Calculated properties

trigonal Co₉FeIn₂N₃ (space group P3̄m1); DFT (PBEsol); density of states within about 0.4 eV of the Fermi energy 0.803 states/eV per atom; electron spin polarization in an energy window around E_F -42.98 %; largest local magnetic moment (spin contribution) 3.067 μB; alloy formation enthalpy from the Pm3̄m parent compounds FeCo₃N and InCo₃N -1.031 meV/atom
SrPtAl6 (space group P4/mmm), Pd substituting for Pt, 1 in 4; HSE06 hybrid DFT; density of states within about 0.4 eV of the Fermi energy 0.243 states/eV per atom
monoclinic Y₂La₃Se₆ (space group C2/m); DFT-LDA; density of states within about 0.4 eV of the Fermi energy 0.358 states/eV per atom
orthorhombic Ni₄YGe (space group Cmmm); DFT (PBEsol); density of states within about 0.4 eV of the Fermi energy 0.670 states/eV per atom
Ta6Nb5 (space group C2/m); vdW-DF3-opt1; density of states within about 0.4 eV of the Fermi energy 1.375 states/eV per atom
VTa4NbC6 (space group P-3m1), neutral V-on-Ta antisite (site 1 of 2), 48-atom cell; HISS; density of states within about 0.4 eV of the Fermi energy 0.256 states/eV per atom
La3Y2Sn3 (space group P63/mcm), neutral Y interstitial, 32-atom cell; DFT (PBEsol); density of states within about 0.4 eV of the Fermi energy 0.974 states/eV per atom
tetragonal AgTi₂ (space group I4/mmm), platinum dopant on a titanium site (Pt_Ti), 1/18 substitution; r2SCAN meta-GGA; density of states within about 0.4 eV of the Fermi energy 0.803 states/eV per atom
NbW2S3Se3 (space group P3m1), neutral S vacancy (site 3 of 3), 36-atom cell; r2SCAN+rVV10 (remark: doubtful: the cells may differ in a second way, such as a distortion that only some of them made, so their differences needn't come from the stated change); density of states within about 0.4 eV of the Fermi energy 0.273 states/eV per atom
monoclinic NiPd₂ (space group C2/m), cobalt dopant on a palladium site (Co_Pd) (12-fold site), 1/24 substitution; DFT (PBEsol); density of states within about 0.4 eV of the Fermi energy 1.511 states/eV per atom; electron spin polarization in an energy window around E_F -50.49 %; net spin magnetic moment per cell 18.49 μB; largest local magnetic moment (spin contribution) 2.133 μB
Y4HfN5 (space group I4/m), S substituting for N (next to 2 Hf and 4 Y), 1 in 15; AM05; density of states within about 0.4 eV of the Fermi energy 0.168 states/eV per atom
tetragonal CuCoLa₂C (space group P4/mmm); DFT (PBEsol); density of states within about 0.4 eV of the Fermi energy 0.619 states/eV per atom